Calculated properties

Formula  Symmetry  Functional  Real part of the dielectric constant at a wavelength of 633 nm  Imaginary permittivity ε″ at 633 nm
cubic ScNbZn4  F-43m  r2SCAN  4.4  19
tetragonal YPt2CuGa  I-4m2  r2SCAN  -6.6  13
rhombohedral HfZrInC  R3m  r2SCAN  5.3  16
orthorhombic Sc2Ru3Si5  Ibam  r2SCAN  12  16
V12AlAs3  Pmmm  r2SCAN  2.0  35
V4W5Mo  C2/m  r2SCAN  -1.7  26
cubic Mg3TiPt2  Fd-3m  r2SCAN  -2.3  27
eta-TiNi3  P6_3/mmc  r2SCAN  14  53
orthorhombic ZrV2B4  Immm  r2SCAN  1.0  21
tetragonal La2ScIr4Ge3  P-4m2  r2SCAN  10  13
orthorhombic Ca3Ga4Al4  Immm  r2SCAN  -4.1  36
orthorhombic CuPtS2  Pmna  r2SCAN  11  8.2